Calculated properties

ordered InP$_{0.5}$As$_{0.5}$(010) surface in Pmn2$_{1}$, No. 31, 17.0 Å film | rev-vdW-DF2 | ionisation energy: 5.00 eV
B-V$_{2}$O$_{5}$ in C2/c, No. 15, Sn-for-vanadium substitution (Sn$_\text{V}$), 1 in 12 | DFT-PBEsol | substitution energy E$_{sub}$: 4.46 eV
CuBSSe in I2$_{1}$2$_{1}$2$_{1}$, No. 24, neutral S-on-B antisite defect (SB), 32-atom cell, from the pure elements | DFT (LDA) (remark: doubtful: it includes the strain energy of another functional's geometry) | formation energy: 2.44 eV
GaMgAs(001) surface in C2, No. 5, 15.0 Å film | HSE12 | calculated energy gap: 0.00 eV
SrTeF$_{6}$ in C2/m, No. 12 | SevenNet-0 (machine-learned potential) | average volume per atom: 21.3 Å^3/atom
TaPdF$_{6}$ in C2/m, No. 12, sheet, 2 layers | r2SCAN+D3(BJ) | mean nearest-neighbour (NN) spacing: 1.942 Å | vertical height h between the lowest and highest atoms: 7.181 Å | average spacing between neighboring layers: 3.846 Å
TiNi7 in P-6m2, neutral Ti-on-Ni antisite (site 1 of 3), 24-atom cell, Ni-rich | GAM (remark: doubtful: it includes the strain energy of another functional's geometry) | formation energy: -0.69 eV
AlB2-type MgB$_{2}$ in P6/mmm, No. 191, Ni-for-Mg substitution (NiMg), 1 in 8 | DFT (LDA) | DOS within ~0.4 eV of E$_{F}$: 0.240 states/eV per atom